r2SCAN meta-GGA run on SmYGe2 in P21/m finished: enthalpy of formation = -0.98 eV/atom